Simulation summary

We ran PET-OMat-S (machine-learned potential) on CrBiO3 (R32, No. 155) (-3% strain along the [0001] axis, no transverse cell relaxation) and found that its lowest zone-center optical phonon frequency (negative if imaginary) is 101.6 cm-1.

When Co2PtNi9 (P4/mmm) is calculated with PET-OMat-S (machine-learned potential), the lowest zone-center optical phonon frequency (negative if imaginary) is 93.38 cm-1.

We ran GGA-PBEsol on InScN2 (C2/m, No. 12) (shear strain of +0.75% between the [001] and [010] directions) and found that its lowest zone-center optical phonon frequency (negative if imaginary) is 124.2 cm-1 and its average high-frequency dielectric constant is 9.573.

We ran GGA-PBE on PbCdSSe (P3m1, No. 156) (in the CdHgSSe lattice) and found that its lowest zone-center optical phonon frequency (negative if imaginary) is -25.62 cm-1.